formula	space group	system	method	remark	result
AgCuCdPbSe4	#82	-	r2SCAN	-	theoretical band gap 0.00 eV
ordered W0.4Mo0.6N	#187	-	PBEsol	doubtful	phonon-limited resistivity at 300 K 25.7 μΩ cm
MgPt2Co	#12	-	HSE06	-	volume 14.8 Å³/atom
Sc5Y3N8	#99	-	PET-MAD-S 1.6 (machine-learned potential)	-	shear modulus (Hill average) 140.1 GPa; Young's modulus (Hill average) 326.9 GPa; elastic constant C11 348.6 GPa; elastic constant C12 71.50 GPa; elastic constant C13 70.11 GPa; elastic constant C33 350.5 GPa
SnZnTe2	P3m1	-	r²SCAN+rVV10	-	volume 33.2 Å³/atom
Al3GaSnSb2Te	#8	-	HSE06	-	energy of formation -0.23 eV/atom
ordered CuIn0.2Al0.8	#123	-	optB86b-vdW	-	density of states within about 0.2 eV of the Fermi level 0.283 states/eV per atom
Ta2Nb2GeSi	P4mm	-	PBEsol	-	density of states within about 0.2 eV of the Fermi level 0.499 states/eV per atom
CaHfNbIr2	#119	lattice parameters set to CaTiNbIr2 values	r2SCAN	-	resistivity from phonons at 300 K (in the basal plane) 23.64 μΩ cm; resistivity from phonons at 300 K (along c) 22.16 μΩ cm; electron-phonon coupling constant λ 0.245; electrons' mean free path at 300 K 8.369 nm
ScIn2AlN4	#82	-	PET-OMAD-S (machine-learned potential)	-	bulk modulus 148 GPa
Rb2KInI4	#10	-	mTASK	doubtful	mean electron mass 0.89 m_e
CdHg2Se3	#36	-	r2SCAN	-	density 7.077 g/cm³; mean distance to the nearest neighbour 2.662 Å; lattice constant a 13.07 Å; lattice constant b 7.551 Å; lattice constant c 7.135 Å; mean distance from Se to its 4 nearest neighbours 2.671 Å